crystal	space group	system	measured	method	theoretical band gap [eV]
Al6As5P	P-4m2, no. 115	at a pressure of 1 GPa	-	PBEsol	1.23
I6RbSbZn	P312, no. 149	-	-	PBEsol	2.29
BCCo4Sc2Si2	Amm2, no. 38	-	-	LDA	0.00
CHf3O2	Immm, no. 71	biaxially strained by +2% in the (001) plane	-	HSE06	0.00
PSSe2Zn	P-1, no. 2	-	-	HSE06+D3(BJ)	2.63
orthorhombic O5V2	Pmmn, no. 59	biaxially strained by +1.5% in the (100) plane	unstrained O5V2 (Pmmn): band gap 2.23 eV	optB88-vdW	1.93
AuPt2Zn	P4/mmm, no. 123	-	-	MN12-SX	0.00
Ta5VCN2	P3m1	-	-	SCAN	0.00
CuIrV2	P4/mmm, no. 123	-	-	r2SCAN	0.00
AgC2N3	Pnma, no. 62	-	-	PBEsol	3.29
MgZn2S3	P3m1	at 0.5 GPa	-	r2SCAN	2.95
BaGaGeZn2	I-4m2, no. 119	at the lattice parameters of BaAu2GaGe	-	HSE06	0.00
AgP2	P21/c, no. 14	-	-	evGW0@r²SCAN	1.08
Ge3HfO8	P2/m, no. 10	-	-	PBEsol	1.51
ordered Ba0.5Sr0.5ClBr	P4mm, no. 99	-	-	DD-r²SCANH	6.92
LiNaO4SiSr	I-4, no. 82	under biaxial strain of -3% in the (001) plane, other dimensions fixed	-	B1WC	6.59
PtTa4	R-3m, no. 166	-	-	LDA	0.00
ordered Mg0.75Zn0.25S0.5Se0.5	C2, no. 5	-	-	HSE06	3.65
CsHfLi2RbSe4	P2, no. 3	-	-	B3LYP+SOC	3.95
C6GeSi5	Pmm2, no. 25	-	-	HSE06	2.18
AgBSSe	I212121	-	-	DD-RSH-CAM	2.95
Ba2C3CdN6	C2/m, no. 12	-	-	BLYP	2.50
Li2ZrGeN2O2	Pmm2	-	-	r²SCAN+D3(BJ)	1.35
Al2Si	P4/nmm, no. 129	at the lattice parameters of Mg2Si	-	HSE12s	0.00